Calculated properties

Formula & Symmetry & Functional & Result \\
\hline
Co2VO3(PO4) & Cm & r2SCAN+U & mean spins with what they induce (Co) 3 μB \\
AuCrTe2 & R-3m & r2SCAN+rVV10 & mean spins with what they induce (Cr) 3 μB \\